First-principles data

compound & system & method & remark & result \\
\hline
methylated amorphous SiO$_{2}$ with 2.8 Si-CH$_{3}$/nm² and 1.4 OH/nm² (model of SiOCH) & N,N-dimethylaniline adsorbed, surface cell area 1.45 nm² & transition-state theory on rev-vdW-DF2//r2SCAN+rVV10 & not checked against measurements; one patch of a glass that a learned potential made; the slab may have a lower form & Arrhenius E$_{a}$ for molecular desorption at 250 °C 0.73 eV; log10 k$_{des}$ (k$_{des}$ in s⁻¹) for desorption of the intact molecule at 150 °C 9.5; log10 k$_{des}$ (k$_{des}$ in s⁻¹) for desorption of the intact molecule at 250 °C 11.2; log10 k$_{des}$ (k$_{des}$ in s⁻¹) for desorption of the intact molecule at 350 °C 12.3; log10 k$_{des}$ (k$_{des}$ in s⁻¹) for desorption of the intact molecule at 450 °C 13.1 \\
bare Ru(0001) & HfCl4 adsorbed on a full inhibitor layer of diethyl sulfide (bound by Et2S → C2H5S* + C2H5*; 2.5 per nm²), less one molecule per cell,, 1.57 nm² cell & transition-state theory on rev-vdW-DF2//r2SCAN+rVV10 & not checked against measurements; with estimated vibrations & Arrhenius E$_{a}$ for molecular desorption at 250 °C 2.38 eV; log10 k$_{des}$ (k$_{des}$ in s⁻¹) for desorption of the intact molecule at 150 °C -10.8; log10 k$_{des}$ (k$_{des}$ in s⁻¹) for desorption of the intact molecule at 250 °C -5.3; log10 k$_{des}$ (k$_{des}$ in s⁻¹) for desorption of the intact molecule at 350 °C -1.7 \\
a-Si$_{3}$N$_{4}$ with 4.3 NH$_{2}$/nm² and 4.3 NH/nm² & p-toluidine adsorbed, surface cell area 1.16 nm² & transition-state theory on r2SCAN+rVV10 & not checked against measurements; one patch of a glass that a learned potential made; the slab has a lower form & Arrhenius E$_{a}$ for molecular desorption at 250 °C 0.79 eV; log10 of the pre-exponential factor for molecular desorption in s⁻¹ at 250 °C 18.0; log10 k$_{des}$ (k$_{des}$ in s⁻¹) for desorption of the intact molecule at 150 °C 8.5; log10 k$_{des}$ (k$_{des}$ in s⁻¹) for desorption of the intact molecule at 250 °C 10.3; log10 k$_{des}$ (k$_{des}$ in s⁻¹) for desorption of the intact molecule at 350 °C 11.5; log10 k$_{des}$ (k$_{des}$ in s⁻¹) for desorption of the intact molecule at 450 °C 12.4 \\
amorphous HfO$_{2}$ surface bearing 6.7 OH groups per nm² & (cyclopentadienyl)tris(dimethylamido)hafnium adsorbed on a full inhibitor layer of butanethiol (bound by BuSH + OH* → C4H9S* + H2O; 3.3 per nm²), less one molecule per cell,, surface cell area 1.19 nm² & transition-state theory on HSE06-D3(BJ)//r2SCAN+rVV10 & not checked against measurements; one patch of a glass that a learned potential made; with estimated vibrations & Arrhenius E$_{a}$ for molecular desorption at 250 °C 0.79 eV; log10 k$_{des}$ (k$_{des}$ in s⁻¹) for desorption of the intact molecule at 150 °C 9.7; log10 k$_{des}$ (k$_{des}$ in s⁻¹) for desorption of the intact molecule at 250 °C 11.5; log10 k$_{des}$ (k$_{des}$ in s⁻¹) for desorption of the intact molecule at 350 °C 12.7 \\
clean W(110) surface & methoxo(methyl)bis(methylcyclopentadienyl)hafnium adsorbed on a full inhibitor layer of trimethoxy(propyl)silane (bound by Si(nPr)(OMe)3 → SiC5H13O2* + CH2O* + ½ H2; 2.0 per nm²), surface cell area 1.48 nm² & transition-state theory on r2SCAN+rVV10 & not checked against measurements; with estimated vibrations & Arrhenius E$_{a}$ for molecular desorption at 250 °C 1.00 eV; log10 of the pre-exponential factor for molecular desorption in s⁻¹ at 250 °C 18.8; log10 k$_{des}$ (k$_{des}$ in s⁻¹) for desorption of the intact molecule at 150 °C 6.8; log10 k$_{des}$ (k$_{des}$ in s⁻¹) for desorption of the intact molecule at 250 °C 9.1; log10 k$_{des}$ (k$_{des}$ in s⁻¹) for desorption of the intact molecule at 350 °C 10.6 \\
amorphous Al2O3 with 7.2 OH per nm² & MoCl5 adsorbed on a full inhibitor layer of benzotriazole (bound by benzotriazole + OH* → C6H4N3* + H2O; 3.6 per nm²), less one molecule per cell,, 1.11 nm² cell & transition-state theory on r2SCAN+rVV10 & not checked against measurements; one patch of a glass that a learned potential made; the slab has a lower form; with estimated vibrations & Arrhenius E$_{a}$ for molecular desorption at 400 °C 1.50 eV; log10 of the pre-exponential factor for molecular desorption in s⁻¹ at 400 °C 18.8; log10 k$_{des}$ (k$_{des}$ in s⁻¹) for desorption of the intact molecule at 250 °C 4.3; log10 k$_{des}$ (k$_{des}$ in s⁻¹) for desorption of the intact molecule at 400 °C 7.6; log10 k$_{des}$ (k$_{des}$ in s⁻¹) for desorption of the intact molecule at 550 °C 9.6 \\